## alpha-Si3N4, boron substituting for silicon (site 2 of 2), substitution level 1/12
PBEsol results
remark: doubtful
net spin magnetic moment per cell: 0.454 μ_B
largest local magnetic moment (spin contribution): 0.064 μ_B

## Y2PF3 in Cmmm, no. 65, silicon substituting for phosphorus, substitution level 1/4
PBEsol results
net spin magnetic moment per cell: 1 μ_B
largest local magnetic moment (spin contribution): 0.203 μ_B

## BaPbSn2F8, neutral F vacancy (site 4 of 4) in a sheet, 24-atom cell
PBE results
net spin magnetic moment per cell: 1 μ_B
largest local magnetic moment (spin contribution): 0.227 μ_B

## Sn3N4 in P31c, no. 159, gallium substituting for tin (site 1 of 2), substitution level 1/12
r2SCAN results
remark: doubtful
net spin magnetic moment per cell: 1 μ_B

## ordered AlP0.75As0.25 in R3m, no. 160, neutral vacant phosphorus site (site 2 of 6), cell size N_atoms = 48
PBEsol results
remark: doubtful
net spin magnetic moment per cell: 0.334 μ_B
largest local magnetic moment (spin contribution): 0.027 μ_B

## AlSb, neutral vacant antimony site, cell size N_atoms = 32
mBJ results
remark: doubtful
net spin magnetic moment per cell: 0.370 μ_B
largest local magnetic moment (spin contribution): 0.014 μ_B

## cristobalite-type GeO2 in P41212, no. 92, gallium substituting for germanium, x_Ga = 25%
r2SCAN results
net spin magnetic moment per cell: 1 μ_B
largest local magnetic moment (spin contribution): 0.155 μ_B

## ScBi2AlO6 in R3, no. 146, germanium substituting for bismuth (site 1 of 2), substitution level 1/6
LDA results
net spin magnetic moment per cell: 1 μ_B
largest local magnetic moment (spin contribution): 0.325 μ_B

## Al4C3 in C2/m, no. 12, neutral vacant aluminum site (site 2 of 2), +1.2% biaxial strain in the (11-20) plane, 28-atom supercell
LDA results
remark: doubtful
net spin magnetic moment per cell: 0.206 μ_B
largest local magnetic moment (spin contribution): 0.151 μ_B

## SrTiO3 in Amm2, no. 38, neutral vacant titanium site, cell size N_atoms = 30
PBE results
net spin magnetic moment per cell: 4 μ_B
largest local magnetic moment (spin contribution): 0.512 μ_B

## ordered HfS0.4Se1.6 in P3m1, no. 156, antimony substituting for selenium (site 2 of 8), x_Sb = 12.5%
LDA results
remark: doubtful
net spin magnetic moment per cell: 0.225 μ_B
largest local magnetic moment (spin contribution): 0.053 μ_B

## Ba3ZrHf2O9 in P4/mmm, no. 123, niobium substituting for hafnium, substitution level 1/4
PBEsol+U results
remark: doubtful
net spin magnetic moment per cell: 0.415 μ_B
largest local magnetic moment (spin contribution): 0.220 μ_B

## CaGa2P2 in P63/mmc, no. 194, neutral interstitial hydrogen, cell size N_atoms = 30
HSE06+D3(BJ) results
remark: doubtful
net spin magnetic moment per cell: 1 μ_B

## ordered W0.25Mo0.75S0.75Se1.25 in P3m1, no. 156, arsenic substituting for selenium (site 3 of 5), x_As = 20%
PBE results
remark: doubtful
net spin magnetic moment per cell: 0.432 μ_B
largest local magnetic moment (spin contribution): 0.260 μ_B

## SrAu2O4 in I41/a, neutral Au vacancy, 28-atom cell
PBEsol results
net spin magnetic moment per cell: 3.001 μ_B
largest local magnetic moment (spin contribution): 0.402 μ_B

## HfSF2 in P4/mmm, no. 123, neutral vacant fluorine site, cell size N_atoms = 32
r2SCAN+D3(BJ)-ATM results
net spin magnetic moment per cell: 1 μ_B
largest local magnetic moment (spin contribution): 0.072 μ_B